Simulation summary

Formula	Space group	System	Method	Result
GeSi2	C2/m	(001)-oriented surface, 4.5 Å film, hydrogen-capped	HSE06@PBE	theoretical electronic band gap 2.5 eV
GeSiO4	P2_1/c	(001)-oriented surface, 4.7 Å film	GGA-PBE	electron affinity χ 4.2 eV